| compound | case | functional | remark | E$_{CBM}$ - E(0/1+) [eV] | E$_{CBM}$ - E(1−/0) [eV] | E(0/1+) - E$_{VBM}$ [eV] | E(1−/0) - E$_{VBM}$ [eV] |
|---|---|---|---|---|---|---|---|
| N on O's site in amorphous InGaZnO4 of low density (4.75 g/cm³) | at an O site originally bonded to Zn at 2.06 Å, In at 2.07 Å, In at 2.09 Å | hybrid DFT (HSE06) | a learned potential made the glass; not checked against measurements, and a related check on crystals missed; a single hole may be bound too weakly; one site in one model | 1.06 | 0.66 | 1.18 | 1.58 |